crystal	symmetry	system	theory	remark	result
orthorhombic O4PbS	Pnma, no. 62	free holes	r²SCAN+SOC	-	thermoelectric power (TEP) at 300 K with doping of 1e+18 per cubic centimetre 708 uV/K; thermoelectric power (TEP) at 300 K with doping of 1e+19 per cubic centimetre 510 uV/K; thermoelectric power (TEP) at 300 K with doping of 1e+20 per cubic centimetre 314 uV/K; thermoelectric power (TEP) at 300 K with doping of 1e+21 per cubic centimetre 134 uV/K
rhombohedral AsCaSeY	R3m, no. 160	-	HSE	-	electronic part of the relative permittivity (εel) 7.89; n 2.81; n_max − n_min 0.184; sub-bandgap reflectance 0.226; αe 16.9 Å³ per formula unit
cubic MnV4Se8 (manganese vanadium selenide)	F-43m, no. 216	-	r²SCAN and HSE06	-	electronic part of the relative permittivity (εel) 14.7; lattice contribution to the static dielectric constant 1.36; n 3.83; n_max − n_min 0.000; sub-bandgap reflectance 0.343; αe 54.0 Å³ per formula unit
monoclinic Dy2O6S	C2/c, no. 15	temperature: 300 K	r²SCAN	-	100 × F_cubic/F_harmonic at classical thermal displacements 13; Γ_4ph as a percentage of Γ_total for heat-carrying phonons 9; percentage contribution of tunneling to thermal conductivity 8
cubic MgHfIrAl intermetallic	F-43m, no. 216	-	r²SCAN	-	Fröhlich coupling constant α for electrons 0.785; electron polaron binding energy 21 meV; electron effective mass including polaronic renormalisation 1.4 m_0; hole Fröhlich coupling constant 0.612; binding energy of the hole polaron 17 meV; polaron-renormalized hole effective mass 0.93 m_0
Sn2IF3	C2221	-	r²SCAN	-	static k value 26.7
Ca3Al3N5	P-1	at 600 K	r²SCAN	-	phonon thermal conductivity along the a axis 3.4 W m⁻¹ K⁻¹; κ_lat (b axis) 2.8 W m⁻¹ K⁻¹; lattice thermal conductivity along [001] 3.3 W m⁻¹ K⁻¹
rhombohedral CaNi4O8 (calcium nickel oxide)	R-3m, no. 166	-	r²SCAN+U	-	compressive thermal stress along a per unit temperature rise in a fixed cell at 300 K 2.1 MPa/K; b-axis thermal pressure coefficient at 300 K 2.1 MPa/K; c-axis thermal pressure coefficient at 300 K 1.5 MPa/K
tetrahedral FeLiO2	-	temperature: 300 K	r²SCAN+U	-	100 × F_cubic/F_harmonic at classical thermal displacements 20; Γ_4ph as a percentage of Γ_total for heat-carrying phonons 5; percentage contribution of tunneling to thermal conductivity 1
orthorhombic AsMg2N3	Cmc2_1, no. 36	-	r²SCAN	-	frequency of the strongest IR mode 448 cm^-1; IIR of the strongest band 990 km/mol; ΣI_IR 5265 km/mol; highest longitudinal-optic (LO) polar mode frequency 915 cm^-1
rhombohedral MnO8S2Sr	R-3, no. 148	-	r²SCAN+U	-	r.m.s. amplitude of thermal vibration of Sr along the c-axis at T = 298 K 0.112 Å; u_rms of Sr perpendicular to c at 298 K 0.104 Å; r.m.s. amplitude of thermal vibration of Mn along the c-axis at T = 298 K 0.096 Å; u_rms of Mn perpendicular to c at 298 K 0.092 Å; r.m.s. amplitude of thermal vibration of S along the c-axis at T = 298 K 0.087 Å; u_rms of S perpendicular to c at 298 K 0.078 Å
Sr3BN3	P4/mmm	-	r²SCAN	-	maximum phonon frequency 1739 cm^-1; maximum longitudinal phonon frequency at the Gamma point 1739 cm^-1; centroid of the phonon DOS 347 cm^-1; first-moment Debye temperature 665 K; largest phonon DOS gap 619 cm^-1; energy of zero-point lattice vibrations 64.5 meV atom⁻¹
cubic CrSTe	F-43m, no. 216	temperature: 600 K	r²SCAN	metallic, and in good metals electrons carry most of the heat; the lattice part leaves out scattering by electrons, so may be too high	lattice thermal conductivity κL 0.80 W m⁻¹ K⁻¹; lattice thermal conductivity without isotope scattering 0.80 W m⁻¹ K⁻¹; κph with boundary scattering for 100 nm grains 0.71 W m⁻¹ K⁻¹; phonon thermal diffusivity 0.45 mm²/s; isochoric heat capacity Cv 1.79 MJ/(m³ K); heat-capacity-weighted anharmonic phonon linewidth as a percentage of frequency 6.8
CaC2	I4/mmm	holes	r²SCAN+SOC	-	thermoelectric power (TEP) at 600 K with doping of 1e+18 per cubic centimetre 729 uV/K; thermoelectric power (TEP) at 600 K with doping of 1e+19 per cubic centimetre 530 uV/K; thermoelectric power (TEP) at 600 K with doping of 1e+20 per cubic centimetre 333 uV/K; thermoelectric power (TEP) at 600 K with doping of 1e+21 per cubic centimetre 145 uV/K
monoclinic BiSe3Te	P2_1/m, no. 11	free holes	r²SCAN+SOC	The undoped crystal's own electrons and holes change the coefficient by 10 μV/K or more up to 10²¹ per cm³ at 300 K, up to 10²¹ at 600 K and up to 10²¹ at 900 K, and the second set's often at heavier doping and lower temperature too. Those values, of which some even have their sign reversed, hang on the overlap, and on giving electrons and holes the same relaxation time. r2SCAN can close a real gap. HSE06 gives these bands no gap	thermoelectric power (TEP) at 900 K with doping of 1e+18 per cubic centimetre -5 uV/K; thermoelectric power (TEP) at 900 K with doping of 1e+19 per cubic centimetre -5 uV/K; thermoelectric power (TEP) at 900 K with doping of 1e+20 per cubic centimetre -5 uV/K; thermoelectric power (TEP) at 900 K with doping of 1e+21 per cubic centimetre -9 uV/K
hexagonal TaIrGa intermetallic	P-62m, no. 189	-	r²SCAN	-	Tc assuming an effective Coulomb repulsion μ* of 0.10 2.2 K; Tc assuming an effective Coulomb repulsion μ* of 0.16 0.72 K